Computed values

compound	space group	case	theory	remark	calculated photodiode band gap [eV]
ordered Na$_{0.5}$Li$_{0.5}$Zn$_2$InTe$_4$	#81	-	HSE06, with r2SCAN's spin-orbit correction	-	1.40
Ge$_{31}$Si	#217	wavelength: 940, thickness: 600, diameter: 5, bias: 1.2, gap: G0W0, bands: hse06	G0W0 from r2SCAN, with r2SCAN's spin-orbit correction	-	0.63
Bi$_2$SnS$_4$	#166	wavelength: 940, thickness: 800, diameter: 10, bias: 2.8, gap: HSE06, bands: hse06	HSE06, with r2SCAN's spin-orbit correction	-	0.68
ordered Ba$_{1.75}$Sr$_{0.25}$BiAlO$_6$	#215	wavelength: 580, thickness: 500, diameter: 5, bias: 0, gap: HSE06, bands: semilocal, shift: -0.04	HSE06, with r2SCAN's spin-orbit correction and a shift set by hand	with an input set by hand	1.27
HgAl$_2$SiSb$_4$	#82	wavelength: 940, thickness: 600, diameter: 5, bias: 1.2, gap: HSE06, bands: hse06	HSE06, with r2SCAN's spin-orbit correction	-	0.53
MgSnN$_2$	#55	wavelength: 470, thickness: 500, diameter: 20, bias: 1.2, gap: HSE06, bands: semilocal	HSE06, with r2SCAN's spin-orbit correction	-	2.03
ZnGeSe$_3$	#21	wavelength: 470, thickness: 500, diameter: 20, bias: 1.2, gap: HSE06, bands: semilocal	HSE06, with r2SCAN's spin-orbit correction	-	1.59
Sc$_3$InO$_6$	#206	wavelength: 193, thickness: 1200, diameter: 40, bias: 3, gap: HSE06, bands: semilocal	HSE06, with r2SCAN's spin-orbit correction	-	4.66
KNaSb2O6	R-3	wavelength: 248, thickness: 2000, diameter: 50, bias: 3, gap: HSE06, bands: semilocal	HSE06, with r2SCAN's spin-orbit correction	-	4.67
BaMg$_2$Bi$_2$	#164	wavelength: 980, thickness: 1000, diameter: 20, bias: 1, gap: HSE06, bands: hse06	HSE06, with r2SCAN's spin-orbit correction	-	0.48
tetragonal ZrO$_2$	-	-	HSE06, with r2SCAN's spin-orbit correction	-	5.71
Y$_2$GaSbO$_7$	#74	wavelength: 248, thickness: 2000, diameter: 50, bias: 3, gap: HSE06, bands: semilocal, shift: -0.8	HSE06, with r2SCAN's spin-orbit correction and a shift set by hand	with an input set by hand	3.55
ordered Sr$_{1.5}$Ca$_{1.5}$Sn$_{0.5}$Ge$_{0.5}$S$_4$	#160	wavelength: 580, thickness: 500, diameter: 5, bias: 0, gap: HSE06, bands: semilocal	HSE06, with r2SCAN's spin-orbit correction	-	1.57
Al$_4$As$_2$S$_3$	#29	wavelength: 266, thickness: 1200, diameter: 40, bias: 3, gap: HSE06, bands: semilocal	HSE06, with r2SCAN's spin-orbit correction	-	3.29
calcium-ferrite-type CaGa2O4	Pnma	wavelength: 193, thickness: 2000, diameter: 80, bias: 5, gap: HSE06, bands: semilocal	HSE06, with r2SCAN's spin-orbit correction	-	5.10
monoclinic SiAs	-	-	HSE06, with r2SCAN's spin-orbit correction	-	1.52
BaGe$_2$PN$_5$	#19	-	HSE06, with r2SCAN's spin-orbit correction	-	4.06
Ge2TeSe	R3m	wavelength: 670, thickness: 2500, diameter: 30, bias: 5, gap: HSE06, bands: semilocal	HSE06, with r2SCAN's spin-orbit correction	-	0.62
spinel MgIn$_2$S$_4$	-	wavelength: 248, thickness: 2000, diameter: 50, bias: 3, gap: HSE06, bands: semilocal	HSE06, with r2SCAN's spin-orbit correction	-	2.73
YSbO$_4$	#13	wavelength: 193, thickness: 1000, diameter: 30, bias: 2, gap: HSE06, bands: semilocal	HSE06, with r2SCAN's spin-orbit correction	-	4.40
Al$_{32}$O$_{47}$	#5	wavelength: 193, thickness: 2000, diameter: 50, bias: 3, gap: HSE06, bands: semilocal	HSE06, without spin-orbit coupling	-	4.84
Hf$_2$ZrO$_3$N$_2$	#63	wavelength: 248, thickness: 2000, diameter: 50, bias: 3, gap: HSE06, bands: semilocal	HSE06, with r2SCAN's spin-orbit correction	-	4.43
CdGaAsS	#160	wavelength: 530, thickness: 600, diameter: 10, bias: 0.5, gap: G0W0, bands: semilocal	G0W0 from r2SCAN, with r2SCAN's spin-orbit correction	-	1.56
GeAs2S	Pmn21	wavelength: 670, thickness: 2500, diameter: 30, bias: 5, gap: HSE06, bands: semilocal	HSE06, with r2SCAN's spin-orbit correction	-	0.94